DFT results

* RbH₂ICl₈ (space group P-1, no. 2): r2SCAN+SOC magnitude of the valence-band spin splitting 0.00 meV, coefficient α of the SOC-induced valence-band spin splitting 0.00 eV Å, conduction-band spin splitting 0.00 meV, coefficient α of the linear-in-k spin splitting in the conduction band 0.00 eV Å
* TlAlBr₄ (space group P2/c, no. 13): r2SCAN+SOC magnitude of the valence-band spin splitting 0.00 meV, coefficient α of the SOC-induced valence-band spin splitting 0.00 eV Å, conduction-band spin splitting 0.00 meV, coefficient α of the linear-in-k spin splitting in the conduction band 0.00 eV Å
* Ti4OTe9I4 (space group C2/c): r2SCAN+SOC magnitude of the valence-band spin splitting 0.00 meV, coefficient α of the SOC-induced valence-band spin splitting 0.00 eV Å, conduction-band spin splitting 0.00 meV, coefficient α of the linear-in-k spin splitting in the conduction band 0.00 eV Å
* AgSiP (space group R3m): r2SCAN+SOC magnitude of the valence-band spin splitting 16 meV, conduction-band spin splitting 21 meV
* CaAl2SiO6 (space group P2/c): r2SCAN+SOC magnitude of the valence-band spin splitting 0.00 meV, coefficient α of the SOC-induced valence-band spin splitting 0.00 eV Å, conduction-band spin splitting 0.00 meV, coefficient α of the linear-in-k spin splitting in the conduction band 0.00 eV Å
* RbYCdCl₆ (space group P-31c, no. 163): r2SCAN+SOC magnitude of the valence-band spin splitting 0.00 meV, coefficient α of the SOC-induced valence-band spin splitting 0.00 eV Å, conduction-band spin splitting 0.00 meV, coefficient α of the linear-in-k spin splitting in the conduction band 0.00 eV Å
* Li2LaInO4 (space group I-42m): r2SCAN+SOC magnitude of the valence-band spin splitting 65 meV, conduction-band spin splitting 0.00 meV
* CsKTe₅ (space group Cm, no. 8): r2SCAN+SOC magnitude of the valence-band spin splitting 0.00 meV, coefficient α of the SOC-induced valence-band spin splitting 0.12 eV Å, conduction-band spin splitting 32 meV